When Ge₂Mn (space group Pmmm, #47) is calculated with r2SCAN, the volume per atom is 16 A^3/atom.

When ZnFe2GeN4 (space group Pmn21) is calculated with r2SCAN, the largest local moment is 3.40 Bohr magnetons, the magnetization is 0.00 T and the energy by which FM order is favored over the best competing order is -520 meV per magnetic atom.

We ran r2SCAN on CoMn₂NaS₄ (space group Pmn2₁, #31) and found that its volumetric mass density is 3.08 g cm⁻³, its E_compound − E_competing phases is 75 meV per atom and its cohesive energy Ec is 3.92 eV per atom.

When Ag₂Cu₂Fe₅NaSe₁₀ (space group P222, #16) is calculated with r2SCAN, the E_form is -0.4 eV per atom.

We ran r2SCAN on a (100)-oriented ordered CoGe₀.₅Si₀.₅ surface (space group P2₁, #4) (no spin) and found that its WF is 4.6 eV.

When BGa₂Mo (space group Pmmm, #47) is calculated with r2SCAN, the E_form is -0.1 eV per atom.

When N₄Nb₂Zr (space group C2/c, #15) (no spin) is calculated with r2SCAN, the volume per atom is 12 A^3/atom.

We ran r2SCAN on Ag₃Al₇O₁₂ (space group P3̄1m, #162) and found that its volumetric mass density is 5.25 g cm⁻³ and its cohesive energy Ec is 5.71 eV per atom.

When a (101̄0)-oriented Fr₂Te surface (space group P6₃/mmc, #194) is calculated with r²SCAN+rVV10, the IP is 2.6 eV.

We ran r²SCAN+rVV10 on Cr2RuS5 (space group P-1) and found that its volume per atom is 16 A^3/atom.

When Al₃C₂N (space group P2₁/m, #11) is calculated with r2SCAN, the volumetric mass density is 2.96 g cm⁻³, the E_compound − E_competing phases is 84 meV per atom and the cohesive energy Ec is 5.72 eV per atom.

We ran r2SCAN on Mg4NiO5 (space group I4/m) and found that its bulk modulus is 175 GPa.